First-principles data

Within RPBE//r2SCAN+rVV10, the etch step (*O)SiF3 + HF(g) + H2O(g) → *OH + H2O(g) + SiF4(g) (HF breaking the last Si-O back bond, with H2O as the proton's relay; once the site has reacted with 2 HF) on a-SiO2 with 4.1 F atoms/nm² (at the Si that starts bonded to F at 1.56, F at 1.57, F at 1.57 and O at 1.60 Å, whose 1.60 Å bond breaks, 1.45 nm² cell) (remark: r2SCAN+rVV10 missed its lab check on barriers; a higher saddle may lie on the way; one patch of a glass that a learned potential made; one site of one small amorphous model; the saddle covers only part of the step; the saddle may be that of another motion; the surface is metastable, as it has a lower form) is found to have an intrinsic activation barrier (referenced to the adsorbed reactants) of 1.59 eV, a transition state energy ETS referenced to the free reactants of 1.04 eV, an Ea,rev (from adsorbed products) of 1.13 eV and a maximum energy increase from any state to any later state along the reaction path, counting desorption of 1.59 eV.
A Zn atom (with a share of the trapped electrons; neighbours O at 1.94, 1.96 and 2.06 Å; nearest metal In at 2.65 Å; 4.12 Å from the defect) at interstitial H (charge -1; as a hydroxyl; nearest metals In at 2.5 Å, In at 2.6 Å, In at 2.6 Å, In at 2.8 Å and In at 2.9 Å) in amorphous InZnO_x (In/Zn = 5/1) was studied in r2SCAN (remark: not checked against measurements; a learned potential made the glass; it may ionize in a larger cell; metals trap two of the electrons, and in HSE06 such forms are almost never as stable as charge +1; without the cell's charged background, about 0.2 eV higher per unit of positive charge; with the core hole its sign may differ), where its Zn 1s XPS binding energy shift (initial-state approximation) referenced to the mean of all Zn sites in the defect-free film equals 0.53 eV and its initial-state contribution to the Zn 1s binding energy shift, referenced to the same atom with no defect present equals 0.33 eV.
AlSb (space group F-43m) doped with Ge to 1.1×10²¹ cm⁻³ (6.25% substitution of Sb) (periodic array of neutral dopants, at the undoped r2SCAN+rVV10 lattice, no spin-orbit coupling) was studied in r2SCAN (remark: not checked against measurements), where its number of free holes per dopant atom equals 1.
Within PBEsol, polar orthorhombic (Pca21) ZrO2 with Ce on 12.5% of the cation sites ((111) film at -2% biaxial strain, one quasi-random Zr28Ce4O64 cell, uniform polarization reversal with oxygen crossing the cation planes, through Pbcm) (remark: not checked against measurements) is found to have a ferroelectric switching energy barrier of 125.7 meV per formula unit, a ΔE(reversed − initial), same dopant site occupancy of 6.6 meV per formula unit and a half of the polarisation reversal 2P_s along the c-axis of 70.3 μC/cm2.
The etch step *Ga + *PH2 + HBr(g) → *Ga-Br + PH3(g) (HBr turning PH2 into PH3; once the site has reacted with 2 HBr) on bare GaP(110) (1.25 nm² cell) was studied in rev-vdW-DF2//r2SCAN+rVV10 (remark: not checked against measurements), where its energy of adsorption before the reaction step (negative if bound) equals -0.49 eV, its energy of reaction between the separated reactants and the separated products equals 0.39 eV, its energy of reaction at the most favorable site found, from isolated reactants to desorbed products equals -0.89 eV and its reaction energy to the adsorbed products, referenced to the separated reactants, excluding desorption equals -0.44 eV.
The recoil ejection of AlF from the surface of initially bare Al(110), then modified (added F: 8.9 per nm²) (kick along the outward normal to the group AlF as a whole with ligands that it shared with its neighbours, which has 7 Al-Al and 1 F-Al bonds to the surface and whose Al lies 4.31 Å below the highest atom, 0.90 nm² cell at 0 K) was studied in r2SCAN molecular dynamics (remark: this method missed its lab check on differences between elements' cohesive energies; it probably has to squeeze past another atom; a weaker kick sends it skimming sideways, and might free it in the end; the threshold for a recoil of one of its atoms alone could be quite different), where its min. recoil energy required for ejection equals 5.88 eV and its threshold recoil energy normalized to the frozen-atom removal energy equals 1.29.
The (Sb_{Si} + Te_{Si}) complex in Si-I (charge 0, spin 1/2, about C3v symmetry, nucleus: Si with 3 Si at 2.33 to 2.34 Å and 1 Te at 2.57 Å, with the most spin, mean of 3 alike) was studied in HSE06 (remark: the cell is far too small for this state; the isotropic part lacks core polarization), where its weakest principal silicon-29 hyperfine coupling equals -2.03 MHz, its middle principal silicon-29 HFC value by magnitude equals -2.11 MHz and its ²⁹Si principal hyperfine coupling constant of largest magnitude equals -31.2 MHz.
Within r2SCAN on HSE06 geometries, the (La_{Zr} + Ti_{Zr}) complex in monoclinic ZrO2 (charge 0, spin 1/2, about C1 symmetry, nucleus: Zr with 7 O at 2.02 to 2.36 Å, 2.18 Å from the atom with the most spin) (remark: a lower, rearranged state exists; the isotropic part is numerically unsure by about 3 MHz; the isotropic part lacks core polarization; in a test radical the isotropic part was over 25% off the all-electron value) is found to have an a_iso(⁹¹Zr) of 11.1 MHz.
Within harmonic transition-state theory on rev-vdW-DF2, the surface reaction MoF6_ads → MoF5_ads + F_ads on Mo(321) with 10.8 × 10¹⁴ cm⁻² of preadsorbed F (1.11 nm² cell) (remark: this method missed its lab check on clean surfaces' barriers; any barrier to entering the layer is left out; may be too fast, as any rise to the separated fragments isn't counted) is found to have a log10(reaction probability per collision from the gas) at 300 °C, site blocking by the layer ignored of 0.0.
Within r2SCAN, an O atom (bonded to 3 In and 1 Zn; 3.69 Å from the defect) at an O vacancy (charge +2; the missing O was bonded to 3 In; nearest metals In at 2.0 Å, In at 2.3 Å, Zn at 3.3 Å, In at 3.3 Å and In at 3.6 Å) in amorphous InZnO_x (In/Zn = 2/1) (remark: not checked against measurements; a learned potential made the glass; the structure isn't a minimum in HSE06; includes a lasting rearrangement of the glass; without the cell's charged background, about 0.2 eV higher per unit of positive charge; with the core hole its sign may differ) is found to have an O 1s XPS binding energy shift (initial-state approximation) referenced to the mean of all O sites in the defect-free film of -0.14 eV and an initial-state contribution to the O 1s binding energy shift, referenced to the same atom with no defect present of -0.10 eV.
Within optB88-vdW//rev-vdW-DF2, the dissociation of adsorbed H2O2 into 2 adsorbed OH on Rh(111) with 9.9 preadsorbed CO per nm² (1.01 nm² cell) (remark: not checked against measurements) is found to have a ΔE_rxn (species adsorbed separately) of -2.21 eV.
Within PBEsol + non-self-consistent spin-orbit coupling on rescaled r2SCAN geometries, a free-standing 0.46 nm diameter [110] nanowire of PtAl2 (space group Fm-3m) (4 atoms per repeat, as Al3Pt, 300 K, current along the wire) (remark: not checked against measurements) is found to have a ballistic conductance Gb with EF shifted by -0.2 eV of 2.39 G₀, a ballistic conductance Gb with EF shifted by -0.1 eV of 3.12 G₀, a ballistic conductance Gb with EF shifted by +0.1 eV of 3.25 G₀ and a ballistic conductance Gb with EF shifted by +0.2 eV of 2.36 G₀.